Simulation summary

Calculations on Fe2Pd4Ni5 (#12) with HSE06 (remark: doubtful: the cells may be in different spin or electronic states, so their differences needn't come from the stated change) yield a formation energy of -0.2 eV/atom. Calculations on a neutral F self-interstitial (F(i)) in NiRhF6 (#148) (cell size N_atoms = 32) with r2SCAN yield a maximum host-atom displacement Δr_max of 1.998 Å.